Simulation summary

* HfMoS5 (Pmn21), constrained to the TiMoS5 lattice: PBEsol ⟨dNN⟩ 2.265 Å, average Hf-site bond length (6 nearest neighbors) 2.456 Å
* tetragonal AgI (P4/nmm), +1.5% biaxial strain in the (001) plane: r2SCAN0 calculated min. direct gap 3.213 eV [measured: unstrained AgI (wurtzite, P63mc): band gap 2.8 eV (300 K)]
* Bi2MnAlO6 (Amm2): PBE largest single-site spin moment (m_max) 3.535 μB
* Co3In2S2 (R-3m): RPBE DOS within ~0.2 eV of EF 0.698 states/eV per atom